Calculated properties

Ti6Hg2O3 (space group P-3m1) was studied in DFT-r2SCAN, where its density equals 8.16 g/cm³, its energy above competing phases equals 87 meV/atom, its cohesive energy equals 4.95 eV/atom and its states at Fermi level equals 0.44 per eV per atom.
Within DFT-PBEsol, the (001) K3Sc7Zr3S15 surface (space group Cm) is found to have a surface energy of 0.34 J/m².